DFT results

r²SCAN+rVV10 predicts that the reaction B-C + NH3 → B-NH2 + H-C of one molecule with one B-C bond in a-SiBCN (8 at.% H, Si28B24N54C8H10 supercell) (at one 1.57 Å bond picked as typical, with the attacked B bonded to 2 N and 1 C, and the leaving C to 2 B and 2 Si at angles of 108°, 113° and 114° to the bond, with the molecule beside it, before it reacts) (remark: the glass is a bond-switching model) has a partial charge of the attacked boron from Bader analysis of 2.16 e, a Bader charge of the leaving carbon of -2.67 e, a Bader charge of the molecule-derived N of -1.45 e and a transferred-H Bader charge of 0.51 e. r²SCAN+rVV10 predicts that the reaction B-O + NH3 → B-NH2 + H-O of one molecule with one B-O bond in borosilicate glass with four B to 15 Si (modelled as Si30B8O72) (at one 1.37 Å bond picked for a low product, with the attacked B bonded to 3 O, and the leaving O to 2 B at an angle of 130° to the bond, in the product) (remark: the glass is a bond-switching model) has a partial charge of the attacked boron from Bader analysis of 2.38 e, a Bader charge of the leaving oxygen of -1.46 e, a Bader charge of the molecule-derived N of -1.64 e and a transferred-H Bader charge of 0.65 e.